Crystal; Symmetry; Functional; Result
Nb3Si2; P4/mbm; DFT (r2SCAN); "cell length a 6.726 Å; length of lattice vector c 3.503 Å; ρ 7.018 g/cm3; avg. NN distance rNN 2.535 Å; minimum first-shell distance around Nb 2.592 Å; maximum first-shell Nb–neighbour separation r_max 2.685 Å"
AlAs2B5N4; R3; DFT (PBEsol); "directional harmonic mean hole mass ⟨1/mh*⟩⁻¹ 0.436 m_e; median energy of optical transitions 6.342 eV"
NZr4; Pm-3m; PET-OMat-S (machine-learned potential); volume 19.0 Å³ per atom
InGa3Sb3As; R3m; DFT (r2SCAN); volume 28.8 Å³ per atom